Within DFT (PBE), AlGa3In2N6 [Cm, no. 8] (ε_[100] = +1%, uniaxial) is found to have a longest Ga–neighbour distance in the first coordination sphere of 2.046 angstrom and a mean transverse strain ε_trans of -0.253 %.
Within DFT (PBEsol), As2Ga5In2Sb5 [Cm, no. 8] ((100) plane strained biaxially by -1%) is found to have a longest Ga–neighbour distance in the first coordination sphere of 2.658 angstrom and a strain component in the direction normal to (100) of 0.678 %.
Within DFT (PBE), CuGaSiO4 [Cc] (+3% biaxial strain in the (001) plane) is found to have a longest Ga–neighbour distance in the first coordination sphere of 2.064 angstrom and a strain component in the direction normal to (001) of -1.810 %.
AlGa2InN6Y2 [P1, no. 1] ((001) plane strained biaxially by +1.6%) was studied in DFT (PBE), where its longest Ga–neighbour distance in the first coordination sphere equals 2.072 angstrom and its strain component in the direction normal to (001) equals -1.328 %.